Compound; Symmetry; System; Method; Result; measured
Li4AuNI2; Immm; -; PET-MAD-S 1.6 (machine-learned potential); lowest optical phonon at the zone centre (negative if imaginary) -57.66 cm⁻¹; -
Li2LuS3SeY; No. 6; -; GGA-PBEsol; "lowest optical phonon at the zone centre (negative if imaginary) 68.02 cm⁻¹; mean electronic relative permittivity 6.500; long-wavelength refractive index (mean over directions) 2.549"; -
lead(II) zirconate; No. 11; -; GGA-PBEsol; "lowest optical phonon at the zone centre (negative if imaginary) 47.59 cm⁻¹; mean electronic relative permittivity 6.463; long-wavelength refractive index (mean over directions) 2.542"; PbZrO3 (Pbam): electronic permittivity 4.8, refractive index 2.16 (at 589 nm, least principal value)
strontium aluminum niobate; No. 87; +2.4% [110] uniaxial strain; GGA-PBEsol; "lowest optical phonon at the zone centre (negative if imaginary) -70.13 cm⁻¹; mean electronic relative permittivity 4.637; long-wavelength refractive index (mean over directions) 2.153"; -
Ra2SrBr6; P-62m; on the lattice of Ba2SrBr6; GGA-PBEsol; "lowest optical phonon at the zone centre (negative if imaginary) 47.41 cm⁻¹; mean electronic relative permittivity 3.979; long-wavelength refractive index (mean over directions) 1.995; birefringence (extraordinary less ordinary index) -0.039"; -
PtCoO2; R-3m; -; vdW-DF2; lowest optical phonon at the zone centre (negative if imaginary) 148.5 cm⁻¹; -
barium zinc oxide; No. 152; -2% [1-100] uniaxial strain; r²SCAN; lowest optical phonon at the zone centre (negative if imaginary) 75.62 cm⁻¹; -
ordered KCuS0.5Se0.5; No. 38; -; GGA-PBEsol; "lowest optical phonon at the zone centre (negative if imaginary) 32.84 cm⁻¹; mean electronic relative permittivity 4.806; long-wavelength refractive index (mean over directions) 2.192"; -